First-principles data

| compound | space group | case | theory | result |
|---|---|---|---|---|
| BiSb3Se6 | Cm | - | PBE+D3(BJ) | calculated HOMO-LUMO energy gap ΔEHL 0.159 eV |
| Ga2PSb | P-4m2 | Sn substitutional on Sb, 25% Sn | PBE | calculated HOMO-LUMO energy gap ΔEHL 0.000 eV |
| NaFeO2 | C2/m | - | LDA | calculated HOMO-LUMO energy gap ΔEHL 0.119 eV |
| Hg4STe3 | I-42m | - | r2SCAN | calculated HOMO-LUMO energy gap ΔEHL 0.023 eV |
| Y6AlGaC2 | Fm-3m | - | PBEsol | calculated HOMO-LUMO energy gap ΔEHL 0.000 eV |
| TiSi2O6 | C2 | vanadium substitutional on Ti, 1 in 4 | PBEsol0 | calculated HOMO-LUMO energy gap ΔEHL 3.625 eV; total magnetic moment per cell 1 μ_B; largest local magnetic moment (spin contribution) 0.930 μ_B |
| Ge2As2Te5 | P-3m1 | Sb substitutional on Te (next to 6 Ge), 1 in 20 | rev-vdW-DF2 | calculated HOMO-LUMO energy gap ΔEHL 0.000 eV |
| InGaBP3 | P3m1 | neutral antisite Ga on the P sublattice (next to 3 B), 24-atom cell | PBEsol | calculated HOMO-LUMO energy gap ΔEHL 0.000 eV |
| GaAlSb2 | P3m1 | neutral antisite Sb on the Ga sublattice, 36-atom cell | PBEsol | calculated HOMO-LUMO energy gap ΔEHL 0.000 eV |
| In2Ga2Se3Te | P1 | neutral antisite Se on the Te sublattice, under +1% of biaxial strain in the (100) plane (on the ordered crystal's own axes), 32-atom cell | LDA | calculated HOMO-LUMO energy gap ΔEHL 0.106 eV |
| In2SeS | P3m1 | Bi substitutional on Se (site 1 of 4), 25% Bi | PBE+D3(BJ) | calculated HOMO-LUMO energy gap ΔEHL 0.000 eV |
| MnBi2S2Te2 | R3m | - | LDA | calculated HOMO-LUMO energy gap ΔEHL 0.000 eV |